CH3NCH2 adsorbed on Si-terminated Mo3Si(110) precovered with 8.9 C per nm², 1.35 nm² cell
functional: rev-vdW-DF2
remark: the surface itself rearranges; may include a further rebuilding of the surface
shortest bond from adsorbate C to surface Mo: 2.26 Å
shortest bond from adsorbate N to surface Si: 1.72 Å
longest C-H bond length within the adsorbate: 1.11 Å
longest C-N bond length within the adsorbate: 1.46 Å

CHOH adsorbed on Mo(110) precovered with 5.3 I per nm², 1.12 nm² cell
functional: rev-vdW-DF2
shortest bond from adsorbate C to surface Mo: 2.13 Å
shortest bond from adsorbate H to surface Mo: 2.05 Å
shortest bond from adsorbate O to surface Mo: 2.36 Å
C-H bond length within the adsorbate: 1.16 Å
C-O bond length within the adsorbate: 1.44 Å
O-H bond length within the adsorbate: 0.98 Å